Simulation summary

According to HSE06-D3(BJ) on r2SCAN+rVV10 geometries, a parallel bilayer of GaS in AbbA AbbA stacking (compressive normal stress of 2 GPa across the layers, letters run bottom to top, capital letters denote anions) (remark: not checked against measurements; sensitive to the layer spacing, which this method didn't relax) has an energy (enthalpy) relative to AbbA BccB stacking of 170.64 meV per unit cell.